When Y6Ru8BiSb (space group P2/m) is calculated with DFT-r2SCAN, the formation energy from the elements is -0.31 eV atom⁻¹. We ran PET-MAD-S 1.6 (machine-learned potential) on Sn₄BiTe₅ (space group I4/m, no. 87) and found that its formation energy from the elements is -0.25 eV atom⁻¹. We ran PET-OMat-S (machine-learned potential) on CoGa₂ (space group Cmcm, no. 63) and found that its formation energy from the elements is -0.22 eV atom⁻¹. When Mo4InGeC2 (space group P-6m2) is calculated with DFT-HSE06 (remark: doubtful: it includes the strain energy of another functional's geometry), the formation energy from the elements is -0.05 eV atom⁻¹.